We ran HSE06 on r²SCAN geometries on an In atom (bonded to 6 O; 3.02 Å from the defect) at interstitial H (charge -1; as H on metal; nearest metals Ga at 1.6 Å, Zn at 2.0 Å, Ga at 2.8 Å, In at 3.0 Å and Ga at 3.3 Å) in non-crystalline InGaZnO4 (remark: such values missed their lab check, which had only other elements; a learned potential made the glass; usually not the lowest form at this charge; includes a lasting rearrangement of the glass) and found that its quadrupole coupling C_Q of ¹¹⁵In is -221 MHz.